Calculated properties

Formula  Space group  System  Method  Remark  Defect formation energy [eV]
As1 Ca2 Rh3  R-3m  neutral interstitial B atom (B_i), 24-atom supercell, referenced to the pure elements  r²SCAN+D3(BJ)-ATM  -  1.50
Ga1 In4 N6 Sc1  P3  neutral antisite Ga on the In sublattice (GaIn) (site 1 of 2), 36-atom supercell, referenced to the pure elements  HSE06 hybrid DFT  -  -1.07
Cr1 Cu1 In1 S4  Imma  neutral interstitial Cr (Cr_i), 28-atom supercell, referenced to the pure elements  DFT (PBEsol)  -  -1.18
Al4 Ga1 Rh1 Sc1  P4/mmm  neutral Al vacancy (VAl), 28-atom supercell, referenced to the pure elements  DFT (PBEsol)  -  1.90
In2 N2 Sr1  P6_3/mmc  neutral Sr vacancy (VSr), 40-atom supercell, referenced to the pure elements  PET-OMat-S+D3(BJ) (machine-learned potential)  -  3.91
Ge2 Ti1 Zr2  P4/mbm  neutral Zr vacancy (VZr), 30-atom supercell, referenced to the pure elements  mBEEF  doubtful: it includes the strain energy of another functional's geometry  3.65
Zr2MoSi2  P4/mbm  neutral Mo vacancy, 30-atom cell, from the pure elements  TPSS  doubtful: it includes the strain energy of another functional's geometry  2.60
ordered Ta0.5Nb0.5Mo3  P4/mmm  neutral antisite Nb on the Mo sublattice (NbMo) (site 3 of 3), 32-atom supercell, referenced to the pure elements  rev-vdW-DF2  doubtful: it includes the strain energy of another functional's geometry  0.10
Sn3Si5  Pm  neutral Si vacancy (site 5 of 5), 32-atom cell, Sn-rich  rMS-RPBEl  doubtful: it includes the strain energy of another functional's geometry  2.74
B4 In1 Sb5  Cm  neutral B vacancy (VB) (site 1 of 2), 30-atom supercell, referenced to the pure elements  PET-OMAD-S (machine-learned potential)  -  -0.16
Au2 Ca1 Sr2  P4/mbm  neutral Sr vacancy (VSr), 40-atom supercell, referenced to the pure elements  r2SCAN meta-GGA  -  1.86
Nb1 W4 Zr1  F-43m  neutral antisite Nb on the W sublattice (NbW), 24-atom supercell, referenced to the pure elements  MS2  -  0.14
Zn3Se2Te  C222  neutral H interstitial, 24-atom cell, from the pure elements  r²SCAN+SOC  doubtful: it includes the strain energy of another functional's geometry  2.15
magnesium germanide (Mg2Ge)  P31m  neutral Ge vacancy (VGe) (site 2 of 2), Ge-rich case, periodic cell with 27 atoms  r2SCAN meta-GGA  -  1.74
CdZn3S2Se2  R3m  neutral Se vacancy (next to 1 Cd and 3 Zn), 32-atom cell, from the pure elements  vdW-DF3-opt1  doubtful: it includes the strain energy of another functional's geometry  3.27
Mn1 O4 Ti1  P2_1/c  neutral Mn vacancy (VMn), 36-atom supercell, referenced to the pure elements  r2SCAN meta-GGA  -  11.50
Ge1 S1 Se3 Sn1  C2/m  neutral antisite Se on the Sn sublattice (SeSn), 24-atom supercell, referenced to the pure elements  rVV10  doubtful: it relaxed to a cell whose proportions differ from the given one's by over 8%  1.62
β-mercury  -  neutral interstitial C atom (C_i), 32-atom supercell, referenced to the pure elements  r2SCAN meta-GGA  doubtful: it relaxed to a cell whose proportions differ from the given one's by over 8%  4.60
Pd1 Pt1 Rh1 Sn1  Pmmm  neutral antisite Sn on the Rh sublattice (SnRh), 32-atom supercell, referenced to the pure elements  DFT (PBEsol)  -  -0.08
Fe1 La2 O6 Sc1  P-1  neutral La vacancy (VLa), 30-atom supercell, referenced to the pure elements  r2SCAN meta-GGA  not the ground state; doubtful  9.95
ordered In0.5Ga0.5P  R-3m  neutral In vacancy (VIn), 32-atom supercell, referenced to the pure elements  HSE06 hybrid DFT  doubtful: it includes the strain energy of another functional's geometry  2.82
Pt5Sn  Cmmm  neutral Pt vacancy (site 1 of 3), 36-atom cell, Sn-rich  TM  doubtful: it includes the strain energy of another functional's geometry  0.32
Ag3 La1 Zn2  P6/mmm  neutral Ag vacancy (VAg), 36-atom supercell, referenced to the pure elements  optPBE-vdW  doubtful: it includes the strain energy of another functional's geometry  0.73
As3 Ga1 In5 P3  Cm  neutral As vacancy (VAs) (site 2 of 3), 36-atom supercell, referenced to the pure elements  DFT (PBEsol)  doubtful  2.44
zinc-blende gallium nitride  -  neutral interstitial N (N_i), Ga-rich case, periodic cell with 32 atoms  PBEsol+D3(BJ)  doubtful: it includes the strain energy of another functional's geometry  6.10
ScFe4Si2  P42/mnm  neutral Sc vacancy, 28-atom cell, from the pure elements  MACE-MPA-0 (machine-learned potential)  -  3.77
B2 Ga1 V5  I4/mcm  neutral B vacancy (Vac_B), 32-atom supercell, referenced to the pure elements  PET-OMAD-S (machine-learned potential)  -  3.37
Ni1 Si8 Ti4 Zr3  Pm  neutral interstitial Ni (Ni_i), 32-atom supercell, referenced to the pure elements  PET-OMat-S (machine-learned potential)  -  -0.23
Ag1 Al1 Ca1 Y1  F-43m  neutral antisite Al on the Ag sublattice (AlAg), 32-atom supercell, referenced to the pure elements  r²SCAN+SOC  doubtful: it includes the strain energy of another functional's geometry  -0.16
Pt2Cu5Ge  Pbam  neutral Cu-on-Pt antisite, 32-atom cell, from the pure elements  r2SCAN meta-GGA  -  0.95
CaY2Pd  P4/mmm  neutral Ca vacancy, 32-atom cell, from the pure elements  DFT (PBEsol)  -  1.03
S1 Sb1  P-3m1  neutral S vacancy (VS) (site 3 of 3), S-rich case, periodic cell with 36 atoms  rev-vdW-DF2  -  1.58